According to rSCAN, Ca2AuO2Cl in R-3m, rhombohedral has a formation energy of -2.37 eV/atom.
At the N12 level, Hf3VCo4 in P4/mmm, tetragonal shows a formation energy of -0.30 eV/atom.
At the HSE06 level, Lu4Co2NiZn in R-3m, rhombohedral shows a formation energy of -0.15 eV/atom.
According to PBEsol, TiHf2S3Se3 in R3, rhombohedral (remark: doubtful: it includes the strain energy of another functional's geometry) has a formation energy of -1.46 eV/atom.
According to r²SCAN, Zr6PdGa in Pm-3, cubic has a formation energy of -0.33 eV/atom.
At the MACE-MPA-0 (machine-learned potential) level, Ta3Co2Mo4 in P-3m1, trigonal shows a formation energy of 0.15 eV/atom.
According to PET-OMat-S (machine-learned potential), SnNbMoS6 in P3m1, trigonal (remark: doubtful: it includes the strain energy of another functional's geometry) has a formation energy of -0.58 eV/atom.
At the r²SCAN level, Au4Si in I-42m, tetragonal shows a formation energy of -0.02 eV/atom.
According to WC, Al3SbAs2 in P-3m1, trigonal (P3m1 atomic arrangement with 17% mixed pairs) (remark: doubtful: it includes the strain energy of another functional's geometry) has a formation energy of -0.16 eV/atom.
According to PET-MAD-S 1.6 (machine-learned potential), YTaGe in P4/nmm, tetragonal has a formation energy of -0.68 eV/atom.
At the OFR2 level, Pb2MgSeTe2 in I4/mmm, tetragonal (remark: doubtful: it includes the strain energy of another functional's geometry) shows a formation energy of -0.61 eV/atom.
According to PET-OMat-S (machine-learned potential), ordered Hf0.5Ti0.5Te2 in Imma, orthorhombic (remark: doubtful: it includes the strain energy of another functional's geometry) has a formation energy of -0.72 eV/atom.